Simulation summary

| Crystal | System | Method | Remark | log10 of the desorption rate constant of the gaseous product in s⁻¹ at 250 °C | log10 of the reactive sticking probability at 250 °C |
|---|---|---|---|---|---|
| non-crystalline SiO2 with 4.1 surface OH groups per square nanometer | reaction O-H* + AlEt3 → O-AlEt2* + C2H6 (AlEt3 = triethylaluminium) at a full inhibitor layer of (dimethylamino)trimethylsilane (bound by SiMe3(NMe2) + H* → SiC3H9* + C2H7N; 2.8 per nm²), less one molecule per cell,, 10 Pa gas pressure, 1.45 nm² cell | transition-state theory on r²SCAN+rVV10 | not checked against measurements; one patch of a glass that a learned potential made; the slab has a lower form; with estimated vibrations | 12.8 | -2.6 |